compound	space group	system	method	integrated spin density summed over all Hf sites [electrons]	integrated spin density summed over all La sites [electrons]	integrated spin density summed over all O sites [electrons]	integrated spin density summed over all Sn sites [electrons]
monoclinic hafnia	P2_1/c	defect pair of Hf-site La and Hf-site Sn, spin-1/2 center with charge 0 and roughly C1 symmetry	DD-PBE0 on HSE06 geometries	-0.02	0.01	1.01	-0.01